| Crystal | Case | Method | Remark | E_B(Cl 2p3/2) (E_F = 0, calibrated to one experimental line) [eV] |
|---|---|---|---|---|
| Mo(110), with half a layer of O in threefold hollows (2×1) | Cl atom (bonded to 3 Mo of the surface) of reacted SiHCl3 (split into Cl2HSi (on O) and Cl (on Mo)), coverage 0.89 per nm² | r²SCAN ΔSCF on r²SCAN+rVV10 geometries | its lab check passed, but had no case like this; other products may be lower | 199.09 |